DFT results

- W_Hf defect near the interface between amorphous HfO2 and the amorphous SiO2 beneath it, distance to interface 2 = 0.3 Å, in a-HfO2, O coordination number 7: HSE06 (remark: one site in one model; this method missed its lab check; includes rebonding) vertical CTL (0 → -1) referenced to the VBM of a-HfO2 5.87 eV, reorganization energy in the final charge state, q = 0 → -1 1.80 eV, vertical CTL (-1 → 0) referenced to the VBM of a-HfO2 2.44 eV, reorganization energy in the final charge state, q = -1 → 0 1.63 eV, configuration-coordinate difference ΔQ between the 0 and -1 charge states 19.8 amu^½ Å